First-principles data

| formula | space group | case | theory | remark | result |
|---|---|---|---|---|---|
| bulk NiF2 | P42/mnm | etch reaction NiF2(s) + NH3(g) → NiF2(NH3)(g) | ωB97M-V//r2SCAN+rVV10 | only r2SCAN+rVV10 has a lab check's verdict | ΔE_overall per atom removed 2.22 eV |
| amorphous In-Ga-Zn oxide (In:Ga:Zn = 2:1:1) | - | In atom (bonded to 5 O; 3.31 Å from the defect) at an O vacancy with one H 2.3 Å away (charge -1; as H on metal; the missing O was bonded to 1 In, 1 Ga and 1 Zn; the metals nearest to the vacant site are Ga at 1.6 Å, In at 1.8 Å, Zn at 2.6 Å, Zn at 2.9 Å and Ga at 3.4 Å) | HSE06 on r2SCAN geometries | such values missed their lab check, which had only other elements; a learned potential made the glass; metals trap two of the electrons, and in HSE06 such forms are almost never as stable as charge +1 | C_Q(¹¹⁵In) 295 MHz |
| alpha-cristobalite SiO2 (101) surface carrying 4.9 × 10¹⁴ single silanols/cm² | - | band of the Hf-N stretch of N bonded to two C and Hf (mixed with the rock of CH3 bonded to N; symmetric N-C stretch of CH3 bonded to N; one mode per cell) at the reacting site after the step O-Hf(C5H5)(NMe2)2* → O-HfH(C5H5)(NMe2)* + MeN=CH2 (earlier: HfCp(NMe2)3 binds at O-H and loses NMe2 as HNMe2), computational cell 1.6 nm² in area | DFT-PBEsol | not checked against measurements; the product may have lower forms; rough, from few k-points | infrared band strength per cell, summed over the two in-plane axes 10 km/mol |
| (0001) surface of β-Si3N4 covered with 6.0 F/nm² and 6.0 NH/nm² | - | ligand transfer F* + Hacac → acac* + HF, which hands acac to a top Si atom (originally bonded to 3 N and 1 F), periodic surface cell, 1.50 nm² in area | transition-state theory on ωB97M-V//r2SCAN+rVV10 | r2SCAN+rVV10 missed its lab check on barriers | log10 k_ads→TS (s⁻¹) at 150 °C, adsorbed state as reactant -10.9; log10 k_ads→TS (s⁻¹) at 250 °C, adsorbed state as reactant -6.4; log10 k_ads→TS (s⁻¹) at 350 °C, adsorbed state as reactant -3.3 |
| S diffusing outward at the Ti(0001) surface | - | 1.9 S atoms/nm², from the lowest-energy site at a depth of 2.15–4.3 Å to the lowest-energy site within 2.15 Å below the surface | rev-vdW-DF2 | not checked against measurements; magnetic, but relaxed without spin | overall activation energy (no ZPE) 1.54 eV; ZPE correction to the activation energy -0.02 eV; pre-exp. factor (300 °C) 6.6e+12 s⁻¹ |
| (110)-oriented RuO2 with a clean surface | - | etch step ClF3(g) → ClF (near the surface, with no covalent bond to it) + 2 F (each on 1 Ru) (ClF3 breaking its Cl-F bond), periodic surface cell, 1.18 nm² in area | RPBE//r2SCAN+rVV10 | not checked against measurements; its electronic state is in doubt; r2SCAN+rVV10's magnetism here may be an artefact | reaction energy ΔEr from the isolated reactants to the product -3.56 eV |
| (Ga, Y) co-doped layered hexagonal AlN with 12.5% Ga and 12.5% Y on the cation sites, layers held flat | - | zero external stress, random alloy modelled by one Al36Ga6Y6N48 SQS | HSE06 on r2SCAN+rVV10 geometries | this method missed its lab check | computed band-gap energy (counting any defect levels) 3.59 eV |
| HCOOH* dissociation into HCO* and OH* on Rh(111) with 3.0 preadsorbed CH2CHCH2 per nm² | - | slab area 1.01 × 10⁻¹⁴ cm² per cell | RPBE//rev-vdW-DF2 | the reactant is unbound in this method, so this means little | activation energy from the adsorbed reactant 0.69 eV |
| a-InGaZnO (In:Ga:Zn = 1:2:1) | - | Ga atom (bonded to 4 O; to 5 O without the defect; 2.50 Å from the defect) at an O vacancy holding two H (charge +2; as one H on metal and a hydroxyl; the missing O was bonded to 2 In, 1 Ga and 1 Zn; nearest metals Zn at 2.0 Å, In at 2.2 Å, In at 2.3 Å, Ga at 2.5 Å and In at 3.4 Å) | DFT-r2SCAN | such values missed their lab check; a learned potential made the glass | ⁷¹Ga quadrupole coupling C_Q (eQV_zz/h) 13.5 MHz; EFG asymmetry parameter η 0.40 |
| amorphous-phase Ga2O3 | - | Ga atom (bonded to 5 O at 1.86 to 2.01 Å), defect-free quenched configuration #8 | HSE06 on r2SCAN geometries | such values missed their lab check; a learned potential made the glass | ⁷¹Ga quadrupole coupling C_Q (eQV_zz/h) 11.0 MHz |
| gaseous Ti(OEt)3 | - | name: triethoxotitanium | G0W0@ωB97X-D3(BJ)//ωB97X-D3(BJ) | not checked against measurements | negative of the energy of occupied level 1 relative to vacuum, counted from the highest, degenerate levels grouped 7.0 eV; negative of the energy of occupied level 2 relative to vacuum, counted from the highest, degenerate levels grouped 9.8 eV; negative of the energy of occupied level 3 relative to vacuum, counted from the highest, degenerate levels grouped 10.2 eV; negative of the energy of occupied level 4 relative to vacuum, counted from the highest, degenerate levels grouped 10.6 eV; negative of the energy of occupied level 5 relative to vacuum, counted from the highest, degenerate levels grouped 13.2 eV; negative of the energy of occupied level 6 relative to vacuum, counted from the highest, degenerate levels grouped 13.6 eV |
| gaseous V(OH) | - | name: hydroxovanadium | binary-encounter-Bethe (BEB) theory on G0W0 levels//ωB97X-D3(BJ) | not checked against measurements | electron-impact TICS at 50 eV 6.85 Å²; electron-impact TICS at 70 eV 7.20 Å²; electron-impact TICS at 100 eV 7.11 Å²; electron-impact TICS at 200 eV 5.92 Å²; electron-impact TICS at 500 eV 3.67 Å²; electron-impact TICS at 1000 eV 2.27 Å² |
| non-crystalline SiOCN with 11 atom % H (represented by Si40O40N18C10H14) | - | reaction Si-N + H2S → Si-SH + H-N of one molecule with one Si-N bond, at one 1.74 Å bond picked as typical, with the attacked Si bonded to 3 O and 1 N, and the leaving N to 1 H and 2 Si at angles of 107° and 139° to the bond, in the product | r2SCAN+rVV10 | the glass is a bond-switching model; the attacked bond doesn't fully break | q_Bader(attacked Si) 3.10 e; Bader charge on the leaving N atom -1.65 e; Bader effective charge of the S atom originating from the molecule -0.60 e; transferred-H Bader charge 0.48 e |
| N on O's site with added F near the interface of amorphous Al2O3 on amorphous InGaZnO4 | - | 0.2 Å into the amorphous InGaZnO4 from interface 1 | DFT-HSE06 | one site in one model; its depth differs with its charge; not checked against measurements | binding energy versus interstitial F 6.3 Å into amorphous InGaZnO4, positive if bound, n-type limit with EF at the a-InGaZnO4 CBM 0.51 eV |
| the reaction Zr(CH3O)(MeCp)(CH3)* → Zr(MeCp)(CH3)* + CH3O* on Si-terminated ZrSi2(021) (axes c < a < b) | - | - | harmonic transition-state theory on r2SCAN+rVV10//rev-vdW-DF2 | the same calculation in rev-vdW-DF2 missed its lab check on barriers | log10(kf/s⁻¹) at 200 °C 4.9; log10(kf/s⁻¹) at 300 °C 6.3; log10(kf/s⁻¹) at 400 °C 7.3; base-10 logarithm of the per-site reverse rate constant in s⁻¹ at 300 °C and unit coverages 3.2 |
| cubic copper | Fm-3m | (111) cleavage through a layer of substitutional Ge on Cu sites, Ge coverage 4.52 atoms nm⁻² or 1 per 4 primitive 1×1 cells of the plane, no net cell charge, cut through a 2.06 Å interlayer gap, Ge embedded in the bulk before separation | DFT-r2SCAN | estimated from the stress that remains | expansion perpendicular to the sheet 0.07 angstrom |
| the gas-phase ligand exchange Ru(CH2CHCH2)2(cod) + Si2H6 → RuH(CH2CHCH2)(cod) + CH2CHCH2SiH2SiH3 | - | cod: 1,5-cyclooctadiene | PBE0-D3(BJ)//ωB97X-D3(BJ) | not checked against measurements | reaction enthalpy ΔHr (298 K) 63.4 kJ mol⁻¹ |
| heavily doped GaSb (F-43m) with 3.12% substitution of Ga by In ([In] = 5.5×10²⁰ cm⁻³) | - | neutral dopant repeated periodically, cell clamped at the dopant-free r2SCAN+rVV10 lattice, SO coupling ignored | DFT-r2SCAN | not checked against measurements | number of free carriers per dopant atom in the host bands 0.00 |
| orthorhombic nickel monosilicide | Pnma | vacancy-assisted Sc migration, Ni sublattice, paired with V_Ni, lattice parameters b < a < c | DFT-r2SCAN | in the lowest pair an atom of Si has filled the Ni vacancy and left its own site empty | net atomic charge of Sc from Bader analysis, lowest-energy state 1.55 e; magnetic moment of Sc in the lowest-energy state 0 μB; defect-induced volume change upon relaxation, lowest-energy state 6.2 Å^3; nearest scandium-nickel separation in the lowest-energy state 2.50 angstrom; nearest scandium-silicon separation in the lowest-energy state 2.60 angstrom |
| AlN(10-10) with NH2 and H coadsorbed on all surface Al and N sites, respectively (one per site) | - | reaction N-AlMeCl* + NH2 → N-AlCl(NH2)* + Me (ligand's substitution by a radical; following N-H* + AlMe2Cl → N-AlMeCl* + CH4; the grafted Al is bonded to one N and one NH2 of the surface), simulation box cross-sectional area: 0.93 nm2 | transition-state theory on rev-vdW-DF2//r2SCAN+rVV10 | not checked against measurements | base-10 logarithm of the forward reaction rate (s⁻¹ per vacant site) for the gaseous reactant at 1 Torr and 100 °C -5.7; base-10 logarithm of the forward reaction rate (s⁻¹ per vacant site) for the gaseous reactant at 1 Torr and 200 °C -3.9; base-10 logarithm of the forward reaction rate (s⁻¹ per vacant site) for the gaseous reactant at 1 Torr and 300 °C -2.8; base-10 logarithm of the forward reaction rate (s⁻¹ per vacant site) for the gaseous reactant at 1 Torr and 400 °C -1.9; log10 surface reaction rate constant (s⁻¹, from the adsorbed state, 100 °C) 0.0; log10 surface reaction rate constant (s⁻¹, from the adsorbed state, 200 °C) 2.1 |
| ScAl | Pm-3m | Co migration by the vacancy mechanism, on Al's site, paired with a vacancy of Al | PBEsol on r2SCAN geometries | not checked against measurements | Eb(solute–vacancy), with Eb > 0 for attraction 0.16 eV |
| Ge substituting for Ru at the Σ3 (111)[1-10] symmetric tilt grain boundary in CsCl-type RuAl | - | one solute atom per 0.62 nm² | DFT-r2SCAN | not checked against measurements; may depend strongly on the coverage; the fracture surfaces are metastable | Rice-Wang change in work of separation per solute atom, solute at its most stable site on either fracture surface (negative if embrittling) -2.19 eV; ΔW_sep per unit area with the solute on its preferred fracture surface, at the most stable site -0.57 J/m2; E_seg^FS (substitutional in bulk RuAl → lowest-energy site on either fracture surface, negative = bound) -3.12 eV |
| rhombohedral PZT 50/50 | R3m | Be on the Zr site (Be(Zr)) | DD-RSH-CAM | - | distance between Be and its nearest neighbor O in the 0 charge state 1.54 angstrom; off-center distance of the Be dopant, charge state 0 1.09 angstrom; distance between Be and its nearest neighbor O in the -2 charge state 1.55 angstrom; off-center distance of the Be dopant, charge state -2 0.97 angstrom |
| CH3OH* dissociation to CH3O* + H* on PF3/Ir(111) with 2.9 PF3 species/nm² | - | slab area 1.03 × 10⁻¹⁴ cm² per cell | RPBE//rev-vdW-DF2 | - | activation energy from the adsorbed reactant 1.08 eV; reverse activation energy relative to the separately adsorbed products 0.66 eV; ΔEa,app (covered − clean), with gas-phase reference states 0.29 eV |
| a shorted capacitor of polar (Pca21) Hf0.5Zr0.5O2 (111) between Rh(111) electrodes | - | 6 cation planes thick, ordered alloy, fcc Rh strained to fit the film, abrupt single-domain model, polarization counted from cubic fluorite, with 1/2 N added for each outermost cation at its top interface, polarized toward the top interface | LDA on r2SCAN+rVV10 geometries | the same calculation in HSE06 missed its lab check | Φn (P pointing away from the interface) 1.80 eV; n-type SBH (polarization into the interface) 2.01 eV; depth of the valence-band maximum below the electrode Fermi level (P away from the interface) 2.19 eV; hole Schottky barrier height with polarization pointing toward the interface 1.97 eV |
| a-InGaZnO (In:Ga:Zn = 1:3:6) | - | Ga atom (bonded to 4 O; to 5 O without the defect; 3.27 Å from the defect) at two interstitial H from a split H2 (charge 0; as one H on metal and a hydroxyl; the metals nearest to either H are Zn at 1.7 Å, Zn at 1.8 Å, Ga at 2.3 Å, Zn at 2.5 Å and In at 2.7 Å) | DFT-r2SCAN | not checked against measurements; a learned potential made the glass; with the core hole its sign may differ | Ga 1s binding energy shift without final-state effects, relative to the Ga average in the defect-free film -0.25 eV; initial-state Ga 1s core-level shift (CLS) from the same atom's binding energy in the pristine structure 0.20 eV |
| cubic Y2O3 | Ia-3 | N on O's site, net spin 2 μB at charge +3 and 1 μB at charge +2 | DFT-r2SCAN | it has rearranged away from the named sites; one charge is never the lowest (negative U); the host also self-traps holes; such energies were too low in their lab check | vertical valence-band-to-defect transition energy, initial charge +3 1.63 eV |
| O interstitial near the amorphous HfO2/monolayer MoS2 interface | - | a-HfO2 side, 5.5 Å from interface 1, nearest neighbors 1 Hf and 1 O (q = +1), 3 Hf (q = -2) | TASK | one site in one model; a metastable level in HSE06; the glass itself may hold the carrier; includes a wider rearrangement of the stack; the defect moves or rebonds away from this site; its depth differs with its charge; the same calculation in HSE06 missed its lab check | ε(-1/-2) − E_VBM (monolayer MoS2) 0.54 eV |
| heavily doped GaP (F-43m) with 3.12% substitution of Ga by Tl ([Tl] = 7.7×10²⁰ cm⁻³) | - | neutral dopants in a periodic supercell, undoped r2SCAN lattice parameters, without SOC | DFT-r2SCAN | not checked against measurements | dopant-induced VB edge shift (host-core reference) 0.036 eV; fraction of spectral weight preserved at the valence band edge 97 %; projection of the VBM state onto Tl 1.7 %; conduction-band shift ΔEc relative to the undoped crystal, aligned at the host cores 0.001 eV; remaining spectral weight at the bottom of the conduction band 97 %; percentage contribution of thallium to the conduction band minimum (CBM) 3.2 % |
| CH3CH2I* dissociation to CH3CHI* + H* on CH2CHCHCH2/Ru(0001) with 2.0 CH2CHCHCH2 species/nm² | - | slab area 1.02 × 10⁻¹⁴ cm² per cell | RPBE//rev-vdW-DF2 | not checked against measurements; an adsorbed state may be short-lived | reaction energy at infinite separation of the adsorbed species 1.58 eV |
| the first transition state in the aqueous cleavage of the Si-N bond of SiF3-N(CH3)SiH3 (a cluster model of SiCN) by OH⁻ | - | 3 further explicit waters, etchant at 1 mol/L, associative path; at this point: Si-O forms and H transfer | ωB97M-V/SMD//B3LYP-D4 | - | bond order (Wiberg) of the Si–N linkage to the departing fragment 0.82; intrinsic atomic orbital (IAO) charge on the Si center 2.03 e; net atomic charge of the leaving N from IAO population analysis -1.05 e; Si-O WBO (bond being formed) 0.12 |
| the reaction Si3H8* → SiH3SiH2* + SiH3* on Si-terminated CoSi2(111) precovered with 9.0 Cl per nm² | - | 1.12 nm² cell | rev-vdW-DF2 | this method missed its lab check on clean surfaces' barriers; the layer rearranges into a higher form than its reference, and a lower one may exist; an adsorbed state may be short-lived; the surface itself rearranges; may include a further rebuilding of the surface; only an estimate, as no saddle converged | reverse activation energy relative to the separately adsorbed products 1.41 eV |